Computed values

According to rev-vdW-DF2, an ordered monolayer of the phosphonic acid C6H7O3P (R-PO(OH)2 → RPO3H* + ½ H2, R = phenyl) on Ta-terminated (0001) face of θ-TaN (coverage 4.48 molecules nm⁻², 2 per surface cell) (remark: this kind of calculation missed its lab check; a packing with broken molecules is lower, so the layer may not last) has a monolayer thickness (from the uncoated surface's top atom to the molecules', not counting H) of 7.3 Å.
According to HSE06 on r²SCAN geometries, an H atom (neighbours Zn at 1.70 Å (which has 4 O), Zn at 1.86 Å (4 O); nearest O at 2.69 and 2.71 Å) at an O vacancy holding one H (charge 0; as H on metal; the missing O was bonded to 1 In, 1 Ga and 2 Zn; nearest metals Zn at 2.0 Å, Zn at 2.0 Å, Ga at 2.5 Å, In at 2.6 Å and Ga at 3.3 Å) in amorphous InGaZnO₄ (remark: not checked against measurements; a learned potential made the glass; this form is never the stable one in HSE06) has an isotropic ¹H hyperfine coupling of 5.0 MHz, a principal ¹H hyperfine value (smallest in size) of 4.0 MHz, a principal ¹H hyperfine value (middle in size) of 4.2 MHz and a principal ¹H hyperfine value (largest in size) of 6.7 MHz.
According to r²SCAN+rVV10, the etch step CH2F2(g) → CH2F (on 1 Al and 1 O) + F (on 1 Al) (CH2F2 breaking its C-F bond) on unpassivated surface of amorphous Al₂O₃ (1.11 nm² surface cell) (remark: one patch of a glass that a learned potential made) has a F-C distance at the transition state (a bond that the reaction breaks) of 2.16 Å and a lower bound on the transition state's imaginary frequency of 318 cm-1.
According to HSE06-D3(BJ)//r²SCAN+rVV10, the ligand transfer F* + Si(CH3)4 → CH3* + SiF(CH3)3, which hands CH3 to a top Ga atom (originally bonded to 3 N and 3 F) on GaN(0001) with three F for every four top Ga atoms (1.40 nm² surface cell) (remark: not checked against measurements; the polar slab has an unscreened field) has an adsorption energy before reaction (negative if bound) of -1.44 eV and a reaction energy (from the separated reactants to the adsorbed products, before desorption) of -1.98 eV.
At the r²SCAN+rVV10 level, Sc/Sb co-substituted rutile TiO₂ (1 Sc and 1 Sb per 16 f.u., each replacing one Ti) (energetically lowest arrangement found, zero-stress geometry, Fmm2 (No. 42)) (remark: not checked against measurements; its symmetry isn't settled) shows an effective coordination number of Sb of 6, a largest displacement of Sb from its ideal site of 0.00 Å, a mean bond length of Sc of 2.065 Å, a shortest bond of Sc of 2.063 Å, an effective coordination number of Sc of 6 and a largest displacement of Sc from its ideal site of 0.00 Å.
At the r²SCAN ΔSCF on r²SCAN+rVV10 geometries level, a C atom (in C5H7O2; bonded to 3 H and C; one of 2 alike) of reacted acetylacetone (enol) (split into C5H7O2 (on Y) and H (on O)) on fluorinated bixbyite Y₂O₃(111) surface (3.1 bridging F/nm²) (adsorbate coverage of 0.52 per nm²) (remark: its lab check passed, but had no case like this; other products may be lower) shows a core-level C 1s binding energy (from the vacuum level of the adsorbate-free surface, calibrated to one measured line) of 290.03 eV.
At the r²SCAN level, a Ga dangling bond (backed by two As and one O) with added F near the interface of Al2O3 on Ga-terminated GaAs(001) (0.7 Å from interface 1 into the GaAs, whose upper (001) face is cation-terminated and abuts Al₂O₃) (remark: one site in one model; the site was built around H, so may be tight; a lower structure may be missing; the passivant also bonds to other atoms; not checked against measurements) shows a binding energy (positive if bound) relative to interstitial F 8.4 Å into the GaAs (Fermi level at the VBM of GaAs) of 2.52 eV, a binding energy (positive if bound) relative to interstitial F 8.4 Å into the GaAs (Fermi level at mid-gap of GaAs) of 2.52 eV and a binding energy (positive if bound) relative to interstitial F 8.4 Å into the GaAs (Fermi level at the CBM of GaAs) of 2.44 eV.
At the r²SCAN-D4/SMD//B3LYP-D4 level, the NH₃-promoted aqueous-phase hydrolysis of the Ti-O linkage in the Ti(OH)₃-OTi(OH)₃ cluster representing TiO₂ (1 M etchant, +3 explicit H2O, hydrolytic cleavage) (remark: this method missed its lab check; the change with temperature is unreliable; B3LYP-D4 and ωB97M-V disagree, so the saddle may be misplaced; the metal has fewer neighbors than in many solids, so may react far more easily than its film; the metal may hold too few waters; ωB97M-V's barriers on metals are below measured ones; forms with a further bridge, which can be much lower, were left out) shows a log10 of the Eyring rate per bond in s⁻¹ (80 °C, 1 mol/L of etchant) of 7.8.
At the r²SCAN level, S on C's site next to interstitial H in C in Fd-3m (charge 0, Cs symmetry, local vibrational mode: the highest of 3, mainly a stretch of S-H) shows a harmonic wavenumber of 3140 cm-1, a harmonic wavenumber (D in place of the defect's H) of 2247 cm-1 and a harmonic wavenumber (³⁴S in place of ³²S at an S 1.28 Å from the defect's H) of 3138 cm-1.
At the r²SCAN+rVV10 level, rutile-structured TiO₂ with 2 aluminum substituted for titanium and 1 missing oxygen atom per 8 formula units (lowest-energy config. found, fully strained (101) epi film on RuO₂, SG P1, ideal rutile a, b, c axes) (remark: not checked against measurements; the film keeps a shear from its dopants' order; undoped rutile TiO2 comes out much too soft; includes local shifts around the defects) shows an ionic polarization from formal charges of 11.8 μC/cm².
At the transition-state theory on PBEsol with r²SCAN+rVV10's prefactor level, a single Pb adatom on monolayer WSe2 (remark: the same calculation in r2SCAN+rVV10 missed its lab check on barriers) shows a rate per path of hopping in the easiest direction (25 °C) of 2e+08 s⁻¹, a rate per path of hopping in the easiest direction (100 °C) of 8.8e+08 s⁻¹, a rate per path of hopping in the easiest direction (250 °C) of 4.9e+09 s⁻¹ and a rate per path of hopping in the easiest direction (400 °C) of 1.3e+10 s⁻¹.
At the LDA on PBEsol geometries level, randomly placed Hf atoms on Sc sites in Al3Sc in Pm-3m (12.0 per 100 lattice sites, or 48% of the Sc sites) shows a density of states at the Fermi level of 0.31 states/(eV atom).
At the r²SCAN level, a recoiling Ga atom in GaSb in F-43m (bonded to 4 Sb, 144-atom cell at 0 K, kicked along [1 1 0.17], 28° from pointing at a bonded neighbour, on a line that passes 0.5 Å from the Ga atom 4.3 Å ahead, one trajectory after a recoil of 11.9 eV) (remark: not checked against measurements) shows an energy stored in the relaxed damage of 4.66 eV.
At the ωB97M-V/SMD//B3LYP-D4 level, HF₂⁻-induced rupture of the Si–Si bond in the model SiGe cluster Si(OH)₃-Si(GeH₃)₃ in water (associative pathway, 3 additional explicit waters, etchant concentration 1 mol/L) (remark: this method missed its lab check) shows an electronic energy of the reactant complex relative to the separated reactants of -62.6 kJ/mol, an electronic energy of the first transition state relative to the separated reactants (Si-F forms) of -26.3 kJ/mol, an electronic energy of the first intermediate relative to the separated reactants (adduct) of -52.6 kJ/mol, an electronic energy of the second intermediate relative to the separated reactants (with the bond broken and a new group on the center) of -62.8 kJ/mol, an electronic energy of the third transition state relative to the separated reactants (2 H transfers) of -35.9 kJ/mol and an electronic energy of the product complex relative to the separated reactants of -165.7 kJ/mol.
According to rev-vdW-DF2, NiCl2 adsorbed on Ni/Si-terminated NiSi(010) (axes b < a < c) (remark: this method missed its lab check; some starts fell apart, so it may be short-lived) has an adsorption energy (negative if bound) of -3.85 eV and a formation energy (against Ni(s), HCl(g) and H2(g)) of -2.42 eV.
According to PBEsol ΔSCF on r²SCAN+rVV10 geometries, a C atom (in a molecule with no bond to the surface; bonded to H, C and N; one of 2 alike) of intact adsorbed 1,3-dimethylimidazol-2-ylidene on low-cristobalite SiO₂ (101) facet carrying trimethylsilyloxy groups at 2.4/nm² and OH at 2.4/nm² (adsorbate coverage of 0.61 per nm²) (remark: not checked against measurements; one of several forms of this termination) has a core-level C 1s binding-energy shift (relative to C bonded to H, C and N in gaseous IMe) of 0.04 eV.
At the harmonic transition-state theory on r²SCAN+rVV10//rev-vdW-DF2 level, the conversion of Al(N(CH₃)₂)(acac)* to Al(acac)* plus N(CH₃)₂* on a RuAl(110) slab with a mixed Al/Ru top layer (acac: acetylacetonate) (remark: the same calculation in rev-vdW-DF2 missed its lab check on barriers; the slab's lower magnetic state isn't used) shows a log10 of the forward rate constant in s⁻¹ (200 °C) of 4.4, a log10 of the forward rate constant in s⁻¹ (300 °C) of 5.8, a log10 of the forward rate constant in s⁻¹ (400 °C) of 6.7 and a log10 of the backward rate constant in s⁻¹ (300 °C, per site at unit coverages) of 10.6.
According to rev-vdW-DF2, CH3CH adsorbed on Al/Cu-terminated η2-CuAl(001) (axes b < c < a) has a shortest bond from adsorbate C to surface Al of 2.05 Å, a longest C-H bond length within the adsorbate of 1.11 Å and a C-C bond length within the adsorbate of 1.53 Å.
According to CCSD(T) with measured sublimation enthalpies and rev-vdW-DF2's formation energy of the solid, the reaction 2 MoOCl4(g) + 2 SiH3CH3(g) → MoSi2(s) + MoO2Cl2(g) + 3 Cl2(g) + 3 H2(g) + 2 CH3(g) has a reaction enthalpy at 298 K of 6.98 eV.
According to r²SCAN, a vacancy–Ge defect pair (Va(C)–Ge(Si)) in 4H-SiC in P6₃mc (4H polytype, charge -2, on the C site with 4 Si at 1.89 Å and the Si site with 4 C at 1.89 to 1.90 Å, atom: Si with 3 C at 2.05 to 2.14 Å, 2 Si at 2.47 Å and 1 Ge at 2.55 Å, 1.3 Å from the defect) has a Bader charge of Si (ground state) of 1.83 e and a change in the Bader charge of Si (from the perfect crystal) of -0.93 e.
At the rev-vdW-DF2 level, H* on Mo(321) at an acac* precoverage of 2.4 nm⁻² (1.67 nm² cell, acac: acetylacetonate) (remark: this method missed its lab check on clean surfaces) shows a formation energy (against H2(g)) of -0.76 eV.
According to r²SCAN+rVV10, a gain peak (mostly the O-H stretch of OH bonded to Hf and Zr) in the infrared difference spectrum (after less before, reacting groups only, field normal to the surface, 20 cm-1 line width) of the step O-H* + ZrCl4 → O-ZrCl3* + HCl on hydroxylated (1̄11) face of monoclinic-phase HfO₂ with singly coordinated OH at 2.3 nm⁻² and bridging OH at 2.3 nm⁻² (cell area 1.3 nm²) (remark: not checked against measurements; the product may have lower forms) has an infrared intensity gained (per cell, as that of one line of the same height) of 1.3 km/mol.
According to TASK, Si on As's site with added H near the interface of Al2O3 on As-terminated In0.5Ga0.5As(001) (3.8 Å into the In₀.₅Ga₀.₅As from its upper (001) interface with Al₂O₃, arsenic-terminated (interface 1)) (remark: one site in one model; one charge is only metastable; the passivant doesn't stay bonded at the defect; its depth differs with its charge; the same calculation in HSE06 missed its lab check) has a transition level above valence band of In0.5Ga0.5As (0/-1) of 1.49 eV and a transition level above valence band of In0.5Ga0.5As (0/-2) of 1.03 eV.
According to rev-vdW-DF2, CH₂OH adsorbed on Ir(111) already carrying 2.9 PF₃ adsorbates per square nanometre (surface cell area 1.03 nm²) has a shortest bond from adsorbate C to surface Ir of 2.09 Å, a shortest bond from adsorbate O to surface Ir of 2.27 Å, a C-H bond length within the adsorbate of 1.10 Å, a C-O bond length within the adsorbate of 1.48 Å and a O-H bond length within the adsorbate of 0.98 Å.